First-principles data

free-standing (110) slab of polar orthorhombic (Pca21) HfO$_{2}$ with 8 cation layers, polar axis ∥ c, 3 O_ads (peroxide)/36 Å² on each face; r²SCAN+rVV10 (remark: not checked against measurements); polar displacement at the film center normalized to the bulk value (along the bulk polar direction) 94 %; magnitude of the in-plane relative cation–anion displacement in the middle of the slab 0.271 angstrom; out-of-plane polar displacement of cations relative to anions at the film centre (magnitude) 0.002 angstrom
free-standing (011) slab of polar orthorhombic (Pca21) Hf$_{0.5}$Zr$_{0.5}$O$_{2}$ with 8 cation layers, polar axis c, Hf and Zr in alternate planes, at +3% biaxial strain, with 1 × (OH⁻ added on the positive face and H⁺ added on the negative face) per 40 Å² cell; r²SCAN+rVV10 (remark: not checked against measurements); polar displacement at the film center normalized to the bulk value (along the bulk polar direction) 110 %; magnitude of the in-plane relative cation–anion displacement in the middle of the slab 0.197 angstrom; polar shift of the cation sublattice against the anion sublattice at the slab center, toward the positive face 0.201 angstrom
freestanding AlN thin film with (0001) orientation and 6 cation layers derived from the wurtzite structure (P63mc), bare surfaces; r²SCAN+rVV10 (remark: not checked against measurements; it may have no barrier to the lower form; only metastable); polar displacement at the film center normalized to the bulk value (along the bulk polar direction) 85 %; magnitude of the in-plane relative cation–anion displacement in the middle of the slab 0.000 angstrom; polar shift of the cation sublattice against the anion sublattice at the slab center, toward the positive face 0.500 angstrom
a free-standing (100) film of 6 cation layers cut from polar orthorhombic (Pca21) ZrO2, polar axis c, with 1 × (O replaced by NH) on each face per 26 Å² cell; r²SCAN+rVV10 (remark: not checked against measurements); polar displacement at the film center normalized to the bulk value (along the bulk polar direction) 75 %; magnitude of the in-plane relative cation–anion displacement in the middle of the slab 0.219 angstrom; out-of-plane polar displacement of cations relative to anions at the film centre (magnitude) 0.000 angstrom
freestanding ZnO thin film with (11$\bar{2}$0) orientation and 6 cation layers derived from the wurtzite structure (P63mc), bare surfaces; r²SCAN+rVV10 (remark: not checked against measurements); polar displacement at the film center normalized to the bulk value (along the bulk polar direction) 103 %; magnitude of the in-plane relative cation–anion displacement in the middle of the slab 0.643 angstrom; out-of-plane polar displacement of cations relative to anions at the film centre (magnitude) 0.000 angstrom
a free-standing (11-20) film of 8 cation layers cut from wurtzite (P63mc) GaN, bare; r²SCAN+rVV10 (remark: not checked against measurements); polar displacement at the film center normalized to the bulk value (along the bulk polar direction) 102 %; magnitude of the in-plane relative cation–anion displacement in the middle of the slab 0.651 angstrom; out-of-plane polar displacement of cations relative to anions at the film centre (magnitude) 0.000 angstrom